1. aluminum antimonide (space group Pmmn), -1.6% biaxial strain in the (100) plane: DFT-PBEsol density of states within about 0.2 eV of the Fermi level 0.462 states/eV per atom, mean Fermi velocity 7.214 10⁵ m/s, energy relative to the unstrained cell 3.555 meV/atom, mean in-plane stress, positive in tension -1.585 GPa
2. MnMoN2 (space group P63/mmc): AM05 density of states within about 0.2 eV of the Fermi level 0.443 states/eV per atom, largest spin moment on one atom 1.902 μB
3. Ga3N2As (space group P3m1): DFT-PBEsol density of states within about 0.2 eV of the Fermi level 0.138 states/eV per atom
4. PbGeCSe (space group R3m), on the lattice of PbSnCSe: rev-vdW-DF2 (remark: doubtful) density of states within about 0.2 eV of the Fermi level 0.143 states/eV per atom
5. TaSi4Ge5 (space group I-4m2): DFT-PBEsol density of states within about 0.2 eV of the Fermi level 0.440 states/eV per atom
6. ZrTiVN (space group P-6m2), -2% biaxial strain in the (0001) plane: DFT-PBEsol density of states within about 0.2 eV of the Fermi level 1.086 states/eV per atom, energy relative to the unstrained cell 12.85 meV/atom, mean in-plane stress, positive in tension -7.566 GPa
7. AlCNi3 (space group Pm-3m), on the lattice of MgCNi3: DFT-PBE density of states within about 0.2 eV of the Fermi level 0.449 states/eV per atom, shear modulus (Hill average) 65.28 GPa, Young's modulus (Hill average) 173.7 GPa, elastic constant C11 314.3 GPa, elastic constant C12 98.71 GPa, elastic constant C44 46.09 GPa
8. MgHfNb2 (space group Pmm2), at 8 GPa: DFT-PBEsol density of states within about 0.2 eV of the Fermi level 1.067 states/eV per atom